We ran r²SCAN on substitutional nickel on the titanium site in anatase TiO2 (net spin 2 μB at charge +2 and 1 μB at charge +1) (remark: the same atoms are lower as another defect; one charge would lose its carrier to a band; from an extrapolated curve; such values missed their lab check) and found that its Franck–Condon relaxation energy in charge state +2 after a vertical transition from charge state +1 is 0.69 eV and its Huang–Rhys factor in charge state +2, starting from the geometry of charge state +1 is 16.

When SiH3 adsorbate on RuSi(110) in the CsCl structure, terminated by both Ru and Si, carrying 8.2 preadsorbed Si per nm² (0.97 nm² cell) is calculated with rev-vdW-DF2 (remark: this method missed its lab check on clean surfaces; a pose with a barely broken bond is lower; an adsorbed state may be short-lived), the formation energy ΔEf with respect to gaseous SiH4 and H2 is -0.71 eV and the adsorption energy difference from the bare surface (positive if weaker) is 0.63 eV.

We ran r2SCAN+rVV10 on an O atom (bonded to C, and to Hf of the surface) of intact adsorbed RuCpEt(CO)2 on hydroxylated monoclinic HfO2(-111), with 2.3 terminal OH and 2.3 bridging OH per nm² (coverage 0.76 per nm²) and found that its length of the O–C bond is 1.17 angstrom, its d(O–Hf_surf) is 2.43 angstrom and its height relative to the topmost heavy atom of the surface before adsorption is 0.7 angstrom.

We ran RPBE//rev-vdW-DF2 on the reaction SiClI2* → SiI2* + Cl* on Si/Ti-terminated Ti5Si3(0001) (remark: the program warned about an electronic state; an earlier saddle may be higher; further bonds break past the saddle) and found that its activation energy (Ea) relative to the adsorbed reactant state is 0.40 eV.

When a complex of a carbon-on-silicon antisite defect and substitutional magnesium on the silicon site in 4H-SiC (4H polytype, charge 0, spin 1, on the hexagonal site of Si and the quasi-cubic site of Si, about C1 symmetry) is calculated with HSE06 (remark: the ground state is unsure), the total carbon spin population is 1.88 electrons, the total magnesium spin population is 0.05 electrons and the total silicon spin population is 0.07 electrons.

When the band of the antisymmetric C-H stretch of CH3 bonded to Si (6 modes per cell) at the reacting site before the step O-SiMe3* + Si2Cl6 → O-Si(SiCl3)Cl2* + SiMe3Cl (earlier: SiMe3(NMe2) binds at O-H and loses NMe2 as HNMe2; SiCl3 = trichlorosilyl) on (101) surface of α-cristobalite SiO2 with 4.9 Q³ silanols/nm² (1.6 nm² cell) is calculated with rev-vdW-DF2, the mean internuclear distance r of the bonds taking part in the stretch is 1.103 angstrom.

When Al on C's site next to Al on C's site in C (Fd-3m) (charge +1, spin 1/2, about Cs symmetry, nucleus: Al with 9 C at 1.78 to 2.13 Å and 1 Al at 2.19 Å, part of the defect, 3.56 Å from the atom with the most spin) is calculated with r2SCAN on HSE06 geometries (remark: the isotropic part lacks core polarization), the isotropic component of the aluminum-27 hyperfine interaction is -4.13 MHz and the ²⁷Al dipolar hyperfine coupling b (A∥ = a_iso + 2b) is 1.60 MHz.

We ran PBEsol on the band of the wag of SiH2 bonded to Cl and Ge (one mode per cell) at the reacting site after the step SiH3Cl(g) → SiH2Cl* + H* (at neighbouring atoms of two dimers in one row (bare Si and bare Ge)) on clean Si(001)-(2×1) surface (2.4 nm² cell) (remark: not checked against measurements; the product may have lower forms) and found that its IR intensity per cell from the dynamic dipole normal to the surface is 93 km/mol.

We ran r²SCAN on a complex of substitutional carbon on the phosphorus site and substitutional oxygen on the phosphorus site in cubic InP (F-43m) (charge 0, Cs symmetry, local vibrational mode: the 4th highest of 6) (remark: the structure may be metastable in r2SCAN) and found that its harmonic ¹⁶O → ¹⁸O isotope shift for the defect O atom is -20.0 cm^-1.

When substitutional nitrogen on the oxygen site in MgO (Fm-3m) (net spin 1 μB at charge 0 and 0 μB at charge -1) is calculated with DD-r2SCAN (remark: the carrier changes its orbital on the way; from an extrapolated curve; such barriers missed their lab check, and real ones can be far lower), the classical thermal barrier for hole capture from the 1D configuration-coordinate model, starting charge state -1 is 1.02 eV.

When bulk GaAs (F-43m) in which Hg substitutes for 6.25% of the Ga (N_Hg = 1.4×10²¹ cm⁻³) (periodic array of neutral dopants, at the undoped r2SCAN lattice, no spin-orbit coupling) is calculated with r²SCAN (remark: not checked against measurements), the εv − εF for the undoped host with a jellium background at matched hole concentration is 0.346 eV.

We ran r²SCAN on a complex of substitutional carbon on the oxygen site and substitutional gallium on the aluminum site in alpha-Al2O3 (in its lowest form at each charge) (remark: not checked against measurements) and found that its P_min (q = -2, EF at VBM), lowest principal value of the elastic dipole tensor Pij (P > 0 for expansion) is 11.0 eV, its P2 (principal elastic dipole components ordered P1 ≤ P2 ≤ P3, positive = expansive), q = -2, EF = E_VBM is 28.5 eV and its most positive principal value of the elastic dipole tensor for charge state -2, Fermi level pinned at the VBM (positive for an expansive defect) is 31.7 eV.